r2SCAN gives Au5Cu3 (space group P4/mmm, no. 123) (remark: doubtful) a lattice constant a of 2.834 Å.
r2SCAN predicts that NbCo4Al3 (space group I4/mmm) (-1% biaxial strain in the (001) plane) has a lattice constant a of 4.061 Å, a lattice constant c of 11.71 Å, a density of 7.043 g/cm³, a mean distance to the nearest neighbour of 2.484 Å, a shortest distance from Nb to its first shell of neighbours of 2.520 Å and a longest distance from Nb to its first shell of neighbours of 2.520 Å.
r2SCAN predicts that Ta3Pt (space group Cmmm, no. 65) (pressure: 8 GPa) has a lattice constant a of 3.552 Å, a lattice constant b of 4.323 Å, a lattice constant c of 8.677 Å, a density of 18.39 g/cm³, a mean distance to the nearest neighbour of 2.744 Å and a mean distance from the Pt site to its 14 nearest neighbours of 2.941 Å.
PBEsol predicts that Mn3Al5 (space group Cmmm, no. 65) (+1.5% biaxial strain parallel to (001)) has a lattice constant a of 7.644 Å, a lattice constant b of 7.687 Å, a lattice constant c of 3.717 Å, a density of 4.557 g/cm³, a mean distance to the nearest neighbour of 2.597 Å and a shortest distance from Mn to its first shell of neighbours of 2.548 Å.